DFT results

Formula  Method  Remark  Ge_Cu–V_Cu pair migration barrier along [001] [eV]  Ge_Cu–V_Cu pair migration barrier along [1-20] [eV]  Ge interstitial/interstitialcy migration energy, [001] direction [eV]  Ge interstitial/interstitialcy migration energy, [1-20] direction [eV]
GB diffusion of Ge in the Σ5 (210)[001] symmetric tilt GB of fcc Cu  r²SCAN  this method missed its lab check  0.63  0.63  0.69  1.00